DFT results

We ran r2SCAN+U on CaCo2O4 [I41/a] and found that its formation energy per atom is -1.78 eV/atom.